Calculated properties

Compound, Symmetry, System, Theory, Result
TaW, Pm-3m, (110) surface, r2SCAN, specific surface energy 3.08 J/m^2
MnSnF6, R-3, -, HSE06, calculated band-gap energy 4.11 eV
Zr2GeSi3, Pmmn, -, r2SCAN, "r2SCAN resistivity of a square wire of width 8 nm at room temperature, including any spin-orbit correction 35.1 micro-ohm cm; r2SCAN Drude scattering time τ of electrons at room temperature, including any SOC correction 19.3 fs; phonon-limited resistivity at 77 K from the Ziman formula (r2SCAN, including any spin-orbit correction) 1.69 micro-ohm cm; unscreened plasma frequency (r2SCAN, spin-orbit corrected where applicable) 3.67 eV; temperature coefficient of the phonon-limited resistivity at room temperature (r2SCAN, with any spin-orbit correction) 0.402 % per K; resistivity anisotropy ρ_max/ρ_min 3.12"
Pr4GaGe3, Pmm2, "wavelength: 633, thickness: 10", PBEsol, b* value -2; CIELAB chroma C*_ab 2; fraction of incident solar radiation absorbed by a flat surface 52 %; luminous transmittance in daylight (10 nm film) 26 %; spectral width of the hyperbolic region 0.00 eV; variation of reflectance R with polarisation at 633 nm 3 points
Ca6TeS5, C2/m, -, HSE06, calculated band-gap energy 2.99 eV
Ag2HgSiTe3Se, Cm, -, r2SCAN, "λ (r2SCAN, 0.05 holes/atom) 0.335; Allen–Dynes log-average phonon frequency (0.05 holes/atom, r2SCAN) 5.4 meV; r2SCAN-based critical temperature for superconductivity in anisotropic theory under p-type doping of 0.05 holes per atom 0.0 K; SC transition temperature (r2SCAN, hole-doped, 0.05 h⁺/atom) 0.0 K"
Sc3AsTe3, P21/m, temperature: 300, "Boltzmann equation in PET-MAD, on a structure that the potential relaxed and DFT didn't", "phonon ⟨Γ/ω⟩ at room temperature (MLIP, BTE) 1.24 %; ratio of coherences' conductivity κ_C to total lattice thermal conductivity at room temperature (Boltzmann equation, machine-learned force field) 3.34 %; 4ph share of the total scattering rate of heat-carrying phonons at room temperature (phonon BTE with an ML potential) 4.9 %; MFP below which phonons contribute 50% of κ_lat at room temperature (ML potential, BTE) 38.9 nm"
HfTaSe, P4/nmm, spin-orbit: if heavy, "Eliashberg theory (on r2SCAN's linear response, with PBEsol's spin-orbit correction)", "superconducting critical temperature T_c from the isotropic Eliashberg equations 5.0 K; anisotropic Eliashberg Tc with the r2SCAN functional (incl. SOC correction, if any) 5.7 K; electron-phonon coupling strength 0.76; Allen-Dynes logarithmic average frequency ω_ln (r2SCAN, any SOC correction included) 13.9 meV; linear specific heat coefficient γ_el (r2SCAN, incl. any SOC correction) 9.85 mJ/(mol K²); clean-limit London penetration depth (r2SCAN, with any spin-orbit correction) 80 nm"
RbLaO2, R-3m, -, r2SCANh, static ε_r 18.2
Pd2SbPo, P-6m2, -, r2SCAN+rVV10, formation enthalpy -0.34 eV per atom
Zr5Sn3, P63/mcm, -, PBEsol, density 7.63 g cm⁻³; formation energy with respect to competing phases -23 meV atom⁻¹; electronic density of states at the Fermi level N(E_F) 0.51 per eV per atom
Ba3HgTl, Cmcm, -, r2SCAN+rVV10, density 6.50 g cm⁻³; formation energy with respect to competing phases 6 meV atom⁻¹; cohesive energy (E_coh) 2.44 eV per atom; electronic density of states at the Fermi level N(E_F) 0.64 per eV per atom
HfSnO3, R-3, -, perturbation theory (r2SCAN), optical dielectric constant (AMSET input) 4.4
Y3Se4, R3m, -, r2SCAN, "plasma frequency anisotropy ω_p,mid/ω_p,max along the principal axes 1; fraction of incident solar radiation absorbed by a flat surface 72 %; −Re(ε)/Im(ε) at a wavelength of 1550 nm 0.00; R at 1550 nm 63 %; variation of reflectance R with polarisation at 1550 nm 43 points"
Sc4HfN5, R-3m, -, r2SCAN, compression modulus 224 GPa
YU2Ni9, R-3m, -, r2SCAN, compression modulus 159 GPa
BaSrPb2O6, Pmn21, -, "r2SCAN with the gap of HSE06, with independent particles", 633 nm k value of the film 0.55; refractive index n of the film at 633 nm 2.66
sodium dititanate, C2/m, (111) surface, r2SCAN, specific surface energy 0.63 J/m^2
B2 OsAl, -, (310) surface, r2SCAN, work function φ 4.37 eV
Li2S2, P42/mnm, -, r2SCAN, compression modulus 33 GPa
Ag2HgO2, P43212, -, HSEsol, ε_∞ 6.17; minimum optical phonon frequency at q = 0 31 cm-1; highest Γ-point phonon frequency including LO–TO splitting 669 cm-1
LaHfSbO6, P312, (11-22) surface, r2SCAN, specific surface energy 1.13 J/m^2
Mg4TeSe3, Pmn21, -, r2SCAN+rVV10, volume per atom 27.7 A^3/atom
AgMg2GaTe4, Pmn21, -, r2SCAN+rVV10, shear modulus 14 GPa; elastic modulus 38 GPa
As2TeS2, C2/m, -, r2SCAN+rVV10, density 4.60 g cm⁻³; formation energy with respect to competing phases 45 meV atom⁻¹; cohesive energy (E_coh) 3.03 eV per atom
Fe5Co2, R-3m, -, r2SCAN, spectral width of the hyperbolic region 0.00 eV; CIELAB chroma C*_ab 2; lightness index L* 78; a* 1; b* value 1; lowest plasma energy E_p over electric-field directions 6.11 eV
Ba2Sc2O5, Ima2, -, HSE06, calculated E_g^dir 4.31 eV; density 5.05 g cm⁻³; formation energy with respect to competing phases 23 meV atom⁻¹
CuGaTeS, I212121, "temperature: 600, bands: hse06, carriers: holes, doping: 19", strained cells' stresses (r2SCAN+rVV10), longitudinal elastic modulus (AMSET input) 111 GPa
thulium oxyiodide, P4/nmm, -, r2SCAN+D4, "a-axis lattice thermal conductivity at room temperature (r2SCAN, phonon BTE) 7.93 W/m·K; lattice thermal conductivity along the b axis at room temperature (BTE, r2SCAN) 7.93 W/m·K; c-axis κ_lat at room temperature from first-principles Boltzmann transport (r²SCAN) 0.53 W/m·K; four-phonon (4ph) share of scattering among the phonons responsible for heat transport at room temperature from the Peierls–Boltzmann equation in r2SCAN 11.0 %; thermal-conductivity-weighted median phonon mean free path at room temperature from r2SCAN BTE calculations 11.2 nm; average LTC at room temperature excluding isotope scattering, from r2SCAN Boltzmann transport calculations 5.47 W/m·K"
Li2CdAl, Pmma, -, r2SCAN, volume per atom 17.0 A^3/atom
HfTi2Sb, P42/mmc, -, r2SCAN, density 8.54 g cm⁻³; formation energy with respect to competing phases 115 meV atom⁻¹; cohesive energy (E_coh) 4.92 eV per atom; electronic density of states at the Fermi level N(E_F) 0.84 per eV per atom
CaY2Te3, P-3m1, -, r2SCAN+rVV10, density 5.58 g cm⁻³; formation energy with respect to competing phases 19 meV atom⁻¹; cohesive energy (E_coh) 4.74 eV per atom; electronic density of states at the Fermi level N(E_F) 0.39 per eV per atom